First-principles data

When FePd6Au5 (Cmmm) is calculated with DFT (PBEsol), the density of electronic states g(E) within roughly 0.4 eV on either side of the Fermi level is 0.722 states/eV per atom, the spin polarization near the Fermi level is -27.83 %, the Hill shear modulus is 50.10 GPa, the VRH Young's modulus is 138.1 GPa, the largest local magnetic moment (spin contribution) is 3.386 μB and the isotropic Poisson ratio (VRH) is 0.379.
We ran DFT (PBEsol) on neutral niobium on the vanadium site in Nb2VAu2 (No. 139) (25 atoms per supercell) and found that its density of electronic states g(E) within roughly 0.4 eV on either side of the Fermi level is 0.700 states/eV per atom.
When a substitutional tin impurity at the gallium site in Ti4GaGeN2 (No. 187) (substitution level 1/4) is calculated with r2SCAN meta-GGA, the density of electronic states g(E) within roughly 0.4 eV on either side of the Fermi level is 0.489 states/eV per atom.
When TaMoRuCo5 (No. 38) is calculated with DFT (PBEsol), the density of electronic states g(E) within roughly 0.4 eV on either side of the Fermi level is 0.969 states/eV per atom.
When Fe6GaGe (No. 225) is calculated with r2SCAN meta-GGA, the density of electronic states g(E) within roughly 0.4 eV on either side of the Fermi level is 0.456 states/eV per atom, the spin polarization near the Fermi level is -15.39 %, the Hill shear modulus is 69.24 GPa, the VRH Young's modulus is 181.4 GPa, the largest local magnetic moment (spin contribution) is 2.605 μB and the mixing enthalpy with respect to Pm-3m Fe3Ge and Pm-3m Fe3Ga is -2.008 meV per atom.
We ran TASK on Ba2Nb5O9 (P4/mmm) and found that its density of electronic states g(E) within roughly 0.4 eV on either side of the Fermi level is 0.150 states/eV per atom.
We ran HSEsol on a substitutional cadmium impurity at the magnesium site in MgPt2Ga (No. 139) (substitution level 1/8) and found that its density of electronic states g(E) within roughly 0.4 eV on either side of the Fermi level is 0.192 states/eV per atom.
When Sr2AgGe2 (C2/m) is calculated with HSE06 hybrid DFT, the density of electronic states g(E) within roughly 0.4 eV on either side of the Fermi level is 0.310 states/eV per atom.
When a substitutional cobalt impurity at the ruthenium site in L12 NbRu3 (16.7% Co substitution) is calculated with HSE06 hybrid DFT, the density of electronic states g(E) within roughly 0.4 eV on either side of the Fermi level is 0.799 states/eV per atom.
We ran HSE06 hybrid DFT on the neutral palladium vacancy (next to 1 Au, 8 Pd and 3 Sn) in Pd8AuSn2 (No. 71) (33 atoms per supercell) and found that its density of electronic states g(E) within roughly 0.4 eV on either side of the Fermi level is 0.286 states/eV per atom.
We ran r2SCAN+SOC on Ag2Au7Cu (Pm) and found that its density of electronic states g(E) within roughly 0.4 eV on either side of the Fermi level is 0.269 states/eV per atom.
We ran r2SCAN meta-GGA on Mn2Ni3Cu (No. 123) and found that its density of electronic states g(E) within roughly 0.4 eV on either side of the Fermi level is 0.403 states/eV per atom, its spin polarization near the Fermi level is -25.68 % and its largest local magnetic moment (spin contribution) is 3.717 μB.
We ran MS-PBEl on a substitutional nickel impurity at the cobalt site in LaIrCoSi2 (No. 119) (substitution level 1/5) and found that its density of electronic states g(E) within roughly 0.4 eV on either side of the Fermi level is 0.506 states/eV per atom.
We ran DFT (PBEsol) on neutral interstitial strontium in SrRhCoO6 (No. 149) (27 atoms per supercell) and found that its density of electronic states g(E) within roughly 0.4 eV on either side of the Fermi level is 0.673 states/eV per atom, its spin polarization near the Fermi level is -17.59 %, its total spin magnetic moment of the cell is 3.671 μB and its largest local magnetic moment (spin contribution) is 0.631 μB.
When a substitutional indium impurity at the silver site in FePd9Ag2 (No. 123) (substitution level 1/4) is calculated with DFT (PBEsol), the density of electronic states g(E) within roughly 0.4 eV on either side of the Fermi level is 0.935 states/eV per atom, the spin polarization near the Fermi level is -16.87 %, the total spin magnetic moment of the cell is 8.867 μB and the largest local magnetic moment (spin contribution) is 3.297 μB.
We ran optB88-vdW on Zr6MnPb2 (P-62m) and found that its density of electronic states g(E) within roughly 0.4 eV on either side of the Fermi level is 1.084 states/eV per atom.
When La7Bi2SbN2 (No. 139) is calculated with DFT-LDA, the density of electronic states g(E) within roughly 0.4 eV on either side of the Fermi level is 0.692 states/eV per atom.
When VW2CN2 (No. 156) is calculated with r2SCAN meta-GGA, the density of electronic states g(E) within roughly 0.4 eV on either side of the Fermi level is 0.328 states/eV per atom.
We ran optPBE-vdW on a substitutional zirconium impurity at the yttrium site (13-fold site) in MgY2 (No. 123) (substitution level 1/16) and found that its density of electronic states g(E) within roughly 0.4 eV on either side of the Fermi level is 1.268 states/eV per atom.
When I substituting for Se in Sc5PSe4 (I4/m) (1 in 12) is calculated with HSE06 hybrid DFT, the density of electronic states g(E) within roughly 0.4 eV on either side of the Fermi level is 0.318 states/eV per atom.
When a substitutional gallium impurity at the silicon site (5-fold site) in Sr2Pd4ZnSi3 (No. 115) (16.7% Ga substitution) is calculated with HSE06 hybrid DFT, the density of electronic states g(E) within roughly 0.4 eV on either side of the Fermi level is 0.384 states/eV per atom.
When a neutral Ga-on-Y antisite in YScGa (P4/nmm) (24-atom cell) is calculated with r2SCAN+SOC, the density of electronic states g(E) within roughly 0.4 eV on either side of the Fermi level is 0.916 states/eV per atom.
When Li substituting for Ag in ScPt2Ag (I4/mmm) (1 in 8) is calculated with SG4, the density of electronic states g(E) within roughly 0.4 eV on either side of the Fermi level is 0.366 states/eV per atom.
When a substitutional barium impurity at the lanthanum site in LaPd4Se2 (No. 136) (substitution level 1/4) is calculated with SCAN+rVV10, the density of electronic states g(E) within roughly 0.4 eV on either side of the Fermi level is 0.493 states/eV per atom.